GFN1-xTB (tight binding) run on Ge9Sn2Si (Cm, monoclinic), [001] axis strained by +1.5%, remaining dimensions unchanged finished: ΔE vs. the undeformed cell = 1.973 meV per atom, uniaxial stress (+ tensile, − compressive) = 1.644 GPa
PET-OMat-S (machine-learned potential) run on zinc-blende GaSb (F-43m), -0.8% uniaxial strain along [001] finished: ΔE vs. the undeformed cell = 0.297 meV per atom, uniaxial stress (+ tensile, − compressive) = -0.407 GPa
MACE-MPA-0+D3(BJ) (machine-learned potential) run on δ-GaSe (P63mc, hexagonal), [11-20] axis strained by +1%, remaining dimensions unchanged finished: ΔE vs. the undeformed cell = 0.683 meV per atom, uniaxial stress (+ tensile, − compressive) = 0.873 GPa
DFT (LDA) run on Ti2SiGe (Pmmm, orthorhombic), (001) biaxial strain, ε = +2% (remark: doubtful) finished: ΔE vs. the undeformed cell = 7.739 meV per atom